Calculated properties

| Compound | Space group | System | Functional | Remark | Result |
|---|---|---|---|---|---|
| Y₆AuAg₅ | P2/m, monoclinic | - | DFT (PBEsol) | doubtful: it relaxed to a cell whose proportions differ from the given one's by over 8% | Θ_D (elastic) 237.6 K |
| Ba2Ag3ZnAl4 | P-4m2 | neutral Ba interstitial, 30-atom cell, from the pure elements | BEEF-vdW | doubtful: it includes the strain energy of another functional's geometry | formation energy E_f 2.67 eV |
| Al₃As₂Sb | Pm, monoclinic | neutral antisite antimony on the arsenic sublattice (site 3 of 4), 48-atom supercell, elemental reference states | DFT (PBEsol) | - | formation energy E_f 0.62 eV |
| (101)-oriented Pd₅Zn₄Al surface | P4/mmm, tetragonal | d_slab = 9.0 Å | SG4 | - | D(E) averaged from about 0.2 eV below to about 0.2 eV above E_F 0.434 states/eV per atom |
| Bi₃InSe₆ | Cmc2₁, orthorhombic | cadmium dopant on an indium site, on 1 of 4 sublattice sites | BEEF-vdW | doubtful: it includes the strain energy of another functional's geometry | energy of substitution 0.81 eV |
| Ca₃Pd₄Bi₂ | C2/m, monoclinic | neutral palladium vacancy (10-fold site), 36-atom supercell, elemental reference states | hybrid DFT (HSE06) | doubtful: it includes the strain energy of another functional's geometry | formation energy E_f 0.75 eV |
| Zn₂In₂S₅ | R3m, rhombohedral | silver dopant on a zinc site (site 1 of 2), on 1 of 8 sublattice sites | r2SCAN+D3(BJ) | - | energy of substitution 1.60 eV |
| CaNiSi₂ | Cmcm, orthorhombic | - | DFT (PBEsol) | - | D(E) averaged from about 0.4 eV below to about 0.4 eV above E_F 0.333 states/eV per atom |
| Pt2CuAl | P4/mmm | Na substituting for Al, 1 in 8 | optPBE-vdW | - | D(E) averaged from about 0.4 eV below to about 0.4 eV above E_F 0.270 states/eV per atom |
| Al₄Se₃SCl₄ | P3m1, trigonal | - | r2SCAN+D3(BJ) | - | direction-averaged hole mass m_h (harmonic mean) 1.285 m₀; Voigt–Reuss–Hill shear modulus 14.58 GPa; VRH Young's modulus 36.75 GPa; elastic stiffness constant C11 84.02 GPa; elastic stiffness constant C12 24.87 GPa; elastic stiffness constant C13 5.63 GPa |
| Th₂N₂Se | P3̄m1, trigonal | tellurium dopant on a selenium site, on 1 of 6 sublattice sites | PET-OMat-S (machine-learned potential) | - | energy of substitution 1.12 eV |
| Hf₂TiGe₂ | C2/m, monoclinic | - | DFT (PBEsol) | - | formation energy per atom -0.63 eV/atom |
| scandium arsenide | P6₃/mmc, hexagonal | hafnium dopant on a scandium site, on 1 of 16 sublattice sites | DFT (PBEsol) | - | D(E) averaged from about 0.4 eV below to about 0.4 eV above E_F 0.254 states/eV per atom |
| Al₂S₂Se | I4₁md, tetragonal | - | DFT-LDA | - | electron effective mass m* 0.33 m₀ |
| LaNi₃GaB | P3̄1m, trigonal | neutral antisite gallium on the boron sublattice, 36 atoms/cell | hybrid DFT (HSE06) | - | D(E) averaged from about 0.4 eV below to about 0.4 eV above E_F 0.469 states/eV per atom |
| (110)-oriented ScAgZn₂ surface | F4̄3m, cubic | d_slab = 6.8 Å | HSE03 | doubtful: it includes the strain energy of another functional's geometry | surface formation energy 1.14 J/m² |